{"formula": "ScHfIrCu", "sg": "F-43m", "xc": "LDA", "calculated band gap [eV]": 0.00}
{"formula": "LiScAuAl", "sg": "F-43m", "xc": "WC", "calculated band gap [eV]": 0.32}
{"formula": "Co", "sg": "Fm-3m", "experiment": "band gap 0 eV (A1, metallic, no gap)", "xc": "MS0", "calculated band gap [eV]": 0.00}
{"formula": "WMoS2Te2", "sg": "P2/m", "case": "sheet, 1L", "xc": "GW (G0W0 from r²SCAN)", "calculated band gap [eV]": 2.08}
{"formula": "Li2Si3GeAs6", "sg": "P1", "xc": "HSE", "calculated band gap [eV]": 0.54}
{"formula": "Ag6InAl", "sg": "R-3", "case": "(11-20) surface, 3.8 Å film", "xc": "GGA-PBEsol", "calculated band gap [eV]": 0.00}
{"formula": "Ta5Pd", "sg": "P4/mmm", "xc": "HISS+SOC", "calculated band gap [eV]": 0.00}
{"formula": "Pt5Sn", "sg": "C2/m", "xc": "r²SCAN+SOC", "calculated band gap [eV]": 0.00}
{"formula": "ScBiO3", "sg": "Pnma", "case": "(100) surface, 8.8 Å film", "xc": "HSE", "calculated band gap [eV]": 3.19}
{"formula": "La5AgZn4", "sg": "P4/mmm", "xc": "HSE", "calculated band gap [eV]": 0.00}
{"formula": "Ga3Al2N2P3", "sg": "Cm", "case": "(010) surface plane, 7.1-Å-thick slab", "xc": "HISS", "calculated band gap [eV]": 2.81}
{"formula": "Zr6ZnBi2", "sg": "P-62m", "xc": "OFR2", "calculated band gap [eV]": 0.00}
{"formula": "BaRhIn2", "case": "(001) film, about 8 Å thick, with aluminum in place of the outermost indium", "xc": "HSE", "calculated band gap [eV]": 0.00}
{"formula": "NbWMo4", "sg": "Cmm2", "case": "(100) surface, 4.7 Å film", "xc": "GGA-PBEsol", "calculated band gap [eV]": 0.00}
{"formula": "CoCuAl2", "sg": "Fm-3m", "xc": "PBEsol+DMFT", "calculated band gap [eV]": 0.00}
{"formula": "Mg2La8Ag4ZnCu", "sg": "P2/m", "xc": "SG4", "calculated band gap [eV]": 0.00}
{"formula": "Mn4Fe2PtNi3", "sg": "P4mm", "case": "(110) surface plane, 4.0-Å-thick slab", "xc": "HISS", "calculated band gap [eV]": 0.00}
{"formula": "MgHgZn2S4", "sg": "R3m", "case": "(11-20) surface plane, 3.9-Å-thick slab", "xc": "HSE", "calculated band gap [eV]": 3.59}
{"formula": "Co3NiCu3", "sg": "I4mm", "case": "(100) surface plane, 3.7-Å-thick slab", "xc": "GGA-PBEsol", "calculated band gap [eV]": 0.00}
{"formula": "SnSiGe2", "sg": "P-3m1", "case": "(10-10) surface plane, d_slab = 10.7 Å, hydrogen termination", "xc": "r²SCAN", "calculated band gap [eV]": 0.56}
{"formula": "CaPdRhGeP", "sg": "C2", "xc": "r²SCAN", "calculated band gap [eV]": 0.00}
{"formula": "Co3PtNi3", "sg": "P6_3/m", "case": "(0001) surface plane, 4.1-Å-thick slab", "xc": "r²SCAN+rVV10", "calculated band gap [eV]": 0.00}
{"formula": "Pd6ZnSi", "sg": "I4/mmm", "case": "(100) surface plane, 4.0-Å-thick slab", "xc": "rev-vdW-DF2", "calculated band gap [eV]": 0.00}
{"formula": "WRu5", "sg": "P-62m", "xc": "r²SCAN", "calculated band gap [eV]": 0.00}